Simulation summary

r²SCAN gives Ba4SrIn6 in No. 187 a NN In–In separation of 3.01 Å, a nearest-neighbour Sr–In distance of 3.38 Å and a nearest-neighbour Ba–In distance of 3.68 Å.

r²SCAN gives V5MnSi2 in P-4m2 a NN V–V separation of 2.30 Å, a nearest-neighbour V–Mn distance of 2.32 Å and a nearest-neighbour V–Si distance of 2.58 Å.

r²SCAN predicts that WN2 in No. 227 has a nearest-neighbour W–N distance of 1.84 Å.

r2SCAN+U predicts that Co2FePaO6 in No. 146 has a nearest-neighbour Co–O distance of 2.00 Å, a nearest-neighbour Fe–O distance of 2.00 Å and a nearest-neighbour Pa–O distance of 2.15 Å.

r2SCAN+rVV10 predicts that CsK2InBr6 in No. 146 has a nearest-neighbour In–Br distance of 2.70 Å, a nearest-neighbour K–Br distance of 3.18 Å and a nearest-neighbour Cs–Br distance of 3.43 Å.

r2SCAN+U+rVV10 gives HgVBr2 in No. 13 a nearest-neighbour V–Br distance of 2.63 Å and a NN Hg–Hg separation of 3.70 Å.

r²SCAN predicts that C49 HfSi2 in No. 63 has a NN Si–Si separation of 2.39 Å and a nearest-neighbour Hf–Si distance of 2.69 Å.

r²SCAN predicts that Cs2Cu3ScF12 in No. 12 has a nearest-neighbour Cu–F distance of 1.90 Å, a nearest-neighbour Sc–F distance of 1.98 Å and a nearest-neighbour Cs–F distance of 3.02 Å.

r2SCAN+rVV10 gives Ba2LuS3Br in No. 129 a nearest-neighbour Lu–S distance of 2.50 Å, a nearest-neighbour Ba–S distance of 3.05 Å and a nearest-neighbour Lu–Br distance of 3.28 Å.

r2SCAN+rVV10 gives C16H24Mn3N22O10 in No. 2 a nearest-neighbour O–H distance of 0.97 Å, a nearest-neighbour C–H distance of 1.08 Å, a NN N–N separation of 1.15 Å, a nearest-neighbour C–O distance of 1.25 Å, a nearest-neighbour C–N distance of 1.34 Å and a NN C–C separation of 1.38 Å.

r2SCAN+rVV10 gives C13H11NO3S in No. 2 a nearest-neighbour C–H distance of 1.08 Å, a nearest-neighbour O–N distance of 1.23 Å, a nearest-neighbour C–O distance of 1.35 Å, a NN C–C separation of 1.38 Å and a nearest-neighbour C–S distance of 1.76 Å.

r²SCAN predicts that V6Rh12Zn in No. 148 has a nearest-neighbour V–Rh distance of 2.49 Å and a nearest-neighbour Rh–Zn distance of 2.74 Å.

r²SCAN gives CaMn2B6 in No. 71 a NN B–B separation of 1.75 Å, a nearest-neighbour Mn–B distance of 2.12 Å and a nearest-neighbour Ca–B distance of 2.83 Å.

r2SCAN+rVV10 gives Ge2P2Se6 in No. 7 a nearest-neighbour P–Se distance of 2.18 Å and a nearest-neighbour Ge–Se distance of 2.57 Å.

r2SCAN+rVV10 gives Ba5Cd2As4O2 in No. 12 a NN As–As separation of 2.51 Å, a nearest-neighbour Ba–O distance of 2.56 Å and a nearest-neighbour Cd–As distance of 2.73 Å.

r²SCAN predicts that V2PtN in P63/mmc has a nearest-neighbour V–N distance of 1.98 Å and a nearest-neighbour V–Pt distance of 2.72 Å.

r²SCAN gives BaCdIO6 in No. 149 a nearest-neighbour I–O distance of 1.88 Å, a nearest-neighbour Cd–O distance of 2.25 Å and a nearest-neighbour Ba–O distance of 2.70 Å.

r²SCAN predicts that Zr2AuZn in No. 139 has a nearest-neighbour Zr–Au distance of 2.97 Å and a nearest-neighbour Zr–Zn distance of 2.97 Å.

r²SCAN predicts that Rh4Zn2SnGe in No. 123 has a nearest-neighbour Rh–Ge distance of 2.59 Å, a nearest-neighbour Rh–Zn distance of 2.59 Å and a nearest-neighbour Rh–Sn distance of 2.71 Å.

r²SCAN predicts that HfMnP in No. 189 has a nearest-neighbour Mn–P distance of 2.39 Å and a nearest-neighbour Hf–P distance of 2.65 Å.

r²SCAN gives TiPdPt14 in No. 123 a nearest-neighbour Ti–Pt distance of 2.73 Å, a NN Pt–Pt separation of 2.75 Å and a nearest-neighbour Pd–Pt distance of 2.77 Å.

r²SCAN gives Ba4GaO in No. 11 a nearest-neighbour Ba–O distance of 2.51 Å and a nearest-neighbour Ba–Ga distance of 3.25 Å.

r2SCAN+U gives NaBa4U3O12 in No. 229 a nearest-neighbour U–O distance of 2.02 Å, a nearest-neighbour Na–O distance of 2.37 Å and a nearest-neighbour Ba–O distance of 3.10 Å.

r²SCAN predicts that Ca2Ir2Zn3Al in No. 8 has a nearest-neighbour Ir–Al distance of 2.48 Å, a nearest-neighbour Ir–Zn distance of 2.54 Å and a nearest-neighbour Ca–Ir distance of 2.90 Å.